Computed values

At the RPBE level, vacancy-trapped boron in Fe (#229) (FM order, CN(B–Fe) = 14) shows a shortest B-Fe interatomic distance of 2.39 Å and a B offset from the closest perfect-lattice Fe position (a vacancy) of 0.00 Å.